Simulation summary

- pristine Ru(0001), reaction Ru(tmm)(CO)3 → Ru(tmm)(CO)2* + CO* (Ru(tmm)(CO)3 = tricarbonyl(trimethylenemethane)ruthenium) at a full inhibitor layer of butyl(dimethylamino)dimethylsilane (bound by SiMe2(nBu)(NMe2) → SiC8H20N* + ½ H2; 1.9 per nm²), less one molecule per cell,, 1.57 nm² cell: rev-vdW-DF2//r²SCAN+rVV10 (remark: not checked against measurements) transition-state level, with the zero of energy at the separated reactants -3.18 eV, barrier height measured from the adsorbed state 0.13 eV, TS energy on the inhibited surface relative to that on the uninhibited surface, each at its best site 0.15 eV, ΔE_rxn (separated reactants → adsorbed products) -3.22 eV